r2SCAN+rVV10//rev-vdW-DF2 run on reaction Mo(cyclo[C(CH2)CHCHCHCHCH])(PhMe)* → Mo(PhMe)* + cyclo[C(CH2)CHCHCHCHCH]* on Mo(110) precovered with 9.1 O per nm², 1.75 nm² cell (remark: the same calculation in rev-vdW-DF2 missed its lab check on clean surfaces' barriers; the saddle has no imaginary mode on a rigid slab; the clean surface was searched harder than the layer; the saddle is mainly another motion than the bond's breaking; it binds differently on the clean surface; the clean surface's cell may differ in width) finished: E_TS(covered) − E_TS(clean), both relative to the gas phase = 2.29 eV